{"formula": "orthorhombic CaB₂C₆", "sg": "Fmm2", "case": "(010) slab", "xc": "DFT (r2SCAN)", "E_vac − EF [eV]": 2.46}